First-principles data

When Y4RhGa (C2/c) is calculated with r²SCAN, the elastic constant (C46) is -1.2 GPa. When Ti2IrPdCu2Al2 (P-4m2) is calculated with r²SCAN, the elastic constant (C11) is 286 GPa, the elastic constant (C12) is 83.3 GPa, the elastic constant (C13) is 162 GPa, the elastic constant (C33) is 202 GPa, the elastic constant (C44) is 92.9 GPa and the elastic constant (C66) is 20.0 GPa. We ran r²SCAN on brannerite-type ZnV2O6 (C2/m) and found that its elastic constant (C44) is 49.3 GPa, its elastic constant (C55) is 45.5 GPa, its elastic constant (C66) is 52.3 GPa, its elastic constant (C15) is -20.1 GPa, its elastic constant (C25) is -53.0 GPa and its elastic constant (C35) is -49.8 GPa. We ran r²SCAN on La3Pd5Si (Imma) and found that its elastic constant (C44) is 33.0 GPa, its elastic constant (C55) is 22.2 GPa and its elastic constant (C66) is 27.6 GPa. When NiCu5 (Cmmm) is calculated with r²SCAN, the elastic constant (C11) is 220 GPa, the elastic constant (C12) is 152 GPa, the elastic constant (C13) is 149 GPa, the elastic constant (C22) is 214 GPa, the elastic constant (C23) is 158 GPa and the elastic constant (C33) is 216 GPa. We ran r2SCAN+rVV10 on Ba2GaSbS5 (Pnma) and found that its elastic constant (C11) is 70.4 GPa, its elastic constant (C12) is 17.4 GPa, its elastic constant (C13) is 14.9 GPa, its elastic constant (C22) is 67.9 GPa, its elastic constant (C23) is 29.1 GPa and its elastic constant (C33) is 49.3 GPa. When La2AgPdO6 (P-1) is calculated with r²SCAN, the elastic constant (C24) is 2.6 GPa, the elastic constant (C25) is 4.4 GPa, the elastic constant (C26) is 9.0 GPa, the elastic constant (C34) is 6.9 GPa, the elastic constant (C35) is -11.6 GPa and the elastic constant (C36) is 7.9 GPa. When La3YS4 (Cmmm) is calculated with r²SCAN, the elastic constant (C44) is 24.7 GPa, the elastic constant (C55) is 90.2 GPa and the elastic constant (C66) is 22.7 GPa. We ran r2SCAN+U on 1T-Li2MnO2 and found that its elastic constant (C11) is 205 GPa, its elastic constant (C12) is 78.0 GPa, its elastic constant (C13) is 69.0 GPa, its elastic constant (C33) is 199 GPa, its elastic constant (C44) is 73.7 GPa and its elastic constant (C14) is -24.9 GPa. We ran r²SCAN on YMg2Ni2 (I4/mmm) and found that its elastic constant (C11) is 99.9 GPa, its elastic constant (C12) is 65.9 GPa, its elastic constant (C13) is 59.1 GPa, its elastic constant (C33) is 126 GPa, its elastic constant (C44) is 15.7 GPa and its elastic constant (C66) is 38.0 GPa. We ran r²SCAN on Ba8Ni6N7 (C2/c) and found that its elastic constant (C11) is 83.9 GPa, its elastic constant (C12) is 42.5 GPa, its elastic constant (C13) is 41.2 GPa, its elastic constant (C22) is 87.3 GPa, its elastic constant (C23) is 44.6 GPa and its elastic constant (C33) is 123 GPa. We ran r2SCAN+U on LaMoO4 (I41/a) (remark: elastically unstable) and found that its elastic constant (C16) is 39.7 GPa.